We ran r²SCAN+U shifted to the HSE06 gap on Co2Na4Rb2O5 (P42/mnm) and found that its static index of refraction (electronic only) is 1.78, its electronic contribution to the dielectric constant is 3.18, its index of refraction n for 589 nm light is 1.84, its zero-frequency electronic birefringence Δn(0) is 0.011, its birefringence Δn at 589 nm is 0.004 and its Abbe number V_d is 18.

When AuFr2I7 (I4/mmm) is calculated with r²SCAN+rVV10, the E_f is -0.76 eV/atom.

We ran r²SCAN+U on Na2Np2O7 (P21/c) and found that its total magnetic moment per atom is 0.00 μB/atom.

When RbNaFeBr4 (P21) is calculated with r²SCAN+U+rVV10, the hole effective mass along a is 5.6 m_e and the b-axis hole effective mass is 9.8 m_e.

When SnZnAu5 (P4/mmm) is calculated with r²SCAN, the V/N is 18.8 Å^3/atom.

We ran r²SCAN+rVV10 on Au6TlCs3S5 (P31m) and found that its elastic tensor component C11 is 31.3 GPa, its elastic tensor component C12 is 14.8 GPa, its elastic tensor component C13 is 13.9 GPa, its elastic tensor component C33 is 14.2 GPa, its elastic tensor component C44 is 10.6 GPa and its elastic tensor component C15 is -5.2 GPa.

We ran r²SCAN+rVV10 on AgLaTeSe (R-3m) and found that its effective mass of electrons in the (001) plane is 0.74 m_e and its electron effective mass m_e* along the c direction is 0.98 m_e.

When KNa2GdBr6 (R3) is calculated with r²SCAN+rVV10 shifted to the HSE06 gap, the static index of refraction (electronic only) is 1.67, the electronic contribution to the dielectric constant is 2.80, the index of refraction n for 589 nm light is 1.70, the zero-frequency electronic birefringence Δn(0) is 0.002, the birefringence Δn at 589 nm is 0.002 and the Abbe number V_d is 42.